Calculations on Si on Hf's site near the interface of HfO2 on Si(001) (2.4 Å into the amorphous HfO2 from interface 2, the lower (001) face of Si against HfO2, at a site bonded to 7 O) with HSE06 (remark: one site in one model; shallow levels aren't counted) yield a q for all E_F within the Si band gap of 0.00 e.
Calculations on a Si dangling bond (backed by two O and one Si) with added CH3 near the interface of SiO2 on Si(110) (1.4 Å into the amorphous SiO2 from interface 1) with r2SCAN (remark: one site in one model; shallow levels aren't counted; a lower structure may be missing) yield a q for all E_F within the Si band gap of 0.00 e.